First-principles data

1. a 6-atom Cu cluster on monolayer MoTe2, lowest form found, unreacted with the surface: HSE06+D3(BJ)//r²SCAN+rVV10 (remark: the same calculation in r2SCAN+rVV10 missed its lab check) per-atom dissociation energy of the supported cluster into isolated adatoms 0.73 eV, E_bind per atom, free-atom reference (positive = stable) 2.34 eV, dissociation energy into adsorbed 4-atom and 2-atom clusters 2.16 eV
2. Al_4 cluster adsorbed on Ta(110), most stable configuration found, no reaction with the surface: r²SCAN+rVV10 (remark: this method missed its lab check) per-atom dissociation energy of the supported cluster into isolated adatoms 0.32 eV, dissociation energy for loss of one atom as an isolated adatom 0.56 eV, E_f/atom, referenced to the bulk metal -0.55 eV, E_bind per atom, free-atom reference (positive = stable) 4.29 eV, dissociation energy into adsorbed 2-atom and 2-atom clusters 0.61 eV
3. Au_5 on Ru(0001)-(2×2)-O (0.25 ML, hcp sites), most stable configuration found, no reaction with the surface: r²SCAN+rVV10 (remark: this method missed its lab check; a larger cell may hold a lower, longer shape; the slab's magnetism may be an artefact) per-atom dissociation energy of the supported cluster into isolated adatoms 0.20 eV, dissociation energy for loss of one atom as an isolated adatom 0.22 eV, E_f/atom, referenced to the bulk metal 0.40 eV, E_bind per atom, free-atom reference (positive = stable) 3.41 eV, dissociation energy into adsorbed 3-atom and 2-atom clusters 0.40 eV
4. a 3-atom Co cluster on bare GaN(10-10), lowest form found, unreacted with the surface: DFT-PBEsol (remark: the same calculation in r2SCAN+rVV10 missed its lab check; a much lower form may have been missed) per-atom dissociation energy of the supported cluster into isolated adatoms 1.21 eV, dissociation energy for loss of one atom as an isolated adatom 1.56 eV, E_f/atom, referenced to the bulk metal 1.77 eV, E_bind per atom, free-atom reference (positive = stable) 4.05 eV
5. a 2-atom Cu cluster on monolayer WS2, lowest form found, unreacted with the surface: HSE06+D3(BJ)//r²SCAN+rVV10 (remark: the same calculation in r2SCAN+rVV10 missed its lab check) per-atom dissociation energy of the supported cluster into isolated adatoms 0.50 eV, dissociation energy for loss of one atom as an isolated adatom 1.00 eV, E_bind per atom, free-atom reference (positive = stable) 1.59 eV
6. Al_4 cluster adsorbed on Ag(111), most stable configuration found, no reaction with the surface: r²SCAN+rVV10 (remark: this method missed its lab check) per-atom dissociation energy of the supported cluster into isolated adatoms 0.62 eV, dissociation energy for loss of one atom as an isolated adatom 0.98 eV, E_f/atom, referenced to the bulk metal 0.47 eV, E_bind per atom, free-atom reference (positive = stable) 3.26 eV, dissociation energy into adsorbed 2-atom and 2-atom clusters 1.17 eV
7. Rh_3 on the (101) surface of α-cristobalite SiO2 bearing 4.9 Cl atoms per nm², most stable configuration found, no reaction with the surface: DFT-PBEsol (remark: the same calculation in r2SCAN+rVV10 missed its lab check; rests on an intact structure that is metastable against reacting with the surface; a cluster reacted with the surface in this method; the flat form may be barely stable, or a saddle; the heaped form may be barely stable, or a saddle) per-atom dissociation energy of the supported cluster into isolated adatoms 0.72 eV, dissociation energy for loss of one atom as an isolated adatom 1.39 eV, E_f/atom, referenced to the bulk metal 3.70 eV, E_bind per atom, free-atom reference (positive = stable) 2.98 eV
8. cluster of 2 Rh atoms on TiN(111) where the next N layer is replaced in full by NH, most stable configuration found, no reaction with the surface: RPBE (remark: the same calculation in r2SCAN+rVV10 missed its lab check; rests on an intact structure that is metastable against reacting with the surface; an idealized termination; the flat form isn't level) per-atom dissociation energy of the supported cluster into isolated adatoms 0.19 eV, dissociation energy for loss of one atom as an isolated adatom 0.39 eV, E_f/atom, referenced to the bulk metal 3.12 eV, E_bind per atom, free-atom reference (positive = stable) 1.86 eV
9. Ru6 on θ-TaN(0001) terminated by a full NH layer in place of the next N, most stable configuration found, no reaction with the surface: r²SCAN+rVV10 (remark: this method missed its lab check; rests on an intact structure that is metastable against reacting with the surface; the program warned about an electronic state; the slab's magnetism may be an artefact; an idealized termination) per-atom dissociation energy of the supported cluster into isolated adatoms 1.32 eV, E_f/atom, referenced to the bulk metal 2.83 eV, E_bind per atom, free-atom reference (positive = stable) 3.84 eV, dissociation energy into adsorbed 4-atom and 2-atom clusters 3.48 eV
10. a 2-atom Ru cluster on Si(111), with one CH3 on each top Si atom, lowest form found, unreacted with the surface: DFT-PBEsol (remark: the same calculation in r2SCAN+rVV10 missed its lab check; may include a change of the surface itself; an atom lies within the surface; includes the cost of raising sunken adatoms to the surface; a much lower form may have been missed; rests on an intact structure that is metastable against reacting with the surface; the flat form isn't level) per-atom dissociation energy of the supported cluster into isolated adatoms -3.85 eV, dissociation energy for loss of one atom as an isolated adatom -7.69 eV
11. Rh3 cluster adsorbed on clean ZrN(100), most stable configuration found, no reaction with the surface: DFT-PBEsol (remark: the same calculation in r2SCAN+rVV10 missed its lab check) per-atom dissociation energy of the supported cluster into isolated adatoms 0.40 eV, dissociation energy for loss of one atom as an isolated adatom 0.55 eV, E_f/atom, referenced to the bulk metal 1.04 eV, E_bind per atom, free-atom reference (positive = stable) 5.63 eV
12. a 2-atom Ti cluster on bare TaC(100), lowest form found, unreacted with the surface: r²SCAN+rVV10 (remark: this method missed its lab check) per-atom dissociation energy of the supported cluster into isolated adatoms 0.44 eV, dissociation energy for loss of one atom as an isolated adatom 0.87 eV, E_f/atom, referenced to the bulk metal 0.87 eV, E_bind per atom, free-atom reference (positive = stable) 4.00 eV
13. Sn_4 cluster adsorbed on Cu(100), most stable configuration found, no reaction with the surface: RPBE (remark: the same calculation in r2SCAN+rVV10 missed its lab check) per-atom dissociation energy of the supported cluster into isolated adatoms 0.15 eV, dissociation energy for loss of one atom as an isolated adatom 0.26 eV, E_bind per atom, free-atom reference (positive = stable) 3.32 eV, dissociation energy into adsorbed 2-atom and 2-atom clusters 0.35 eV
14. W_3/β-Mo2N(001) (bare surface), most stable configuration found, no reaction with the surface: DFT-PBEsol (remark: the same calculation in r2SCAN+rVV10 missed its lab check; rests on an intact structure that is metastable against reacting with the surface) per-atom dissociation energy of the supported cluster into isolated adatoms 0.56 eV, dissociation energy for loss of one atom as an isolated adatom 1.22 eV, E_f/atom, referenced to the bulk metal 2.21 eV, E_bind per atom, free-atom reference (positive = stable) 6.93 eV
15. clean m-HfO2(-111) surface with an adsorbed Pd_4 cluster, most stable configuration found, no reaction with the surface: HSE06+D3(BJ)//r²SCAN+rVV10 (remark: the same calculation in r2SCAN+rVV10 missed its lab check) per-atom dissociation energy of the supported cluster into isolated adatoms 0.49 eV, E_bind per atom, free-atom reference (positive = stable) 2.40 eV, dissociation energy into adsorbed 2-atom and 2-atom clusters 1.74 eV
16. 6-atom Cu cluster on bare Si0.5Ge0.5(100), with buckled dimers (p(2×2)), most stable configuration found, no reaction with the surface: rev-vdW-DF2 (remark: the same calculation in r2SCAN+rVV10 missed its lab check; an atom lies within the surface; a cluster reacted with the surface in this method) per-atom dissociation energy of the supported cluster into isolated adatoms 0.60 eV, E_f/atom, referenced to the bulk metal 0.54 eV, E_bind per atom, free-atom reference (positive = stable) 3.06 eV, dissociation energy into adsorbed 4-atom and 2-atom clusters 0.43 eV, dissociation energy into adsorbed 3-atom and 3-atom clusters 0.74 eV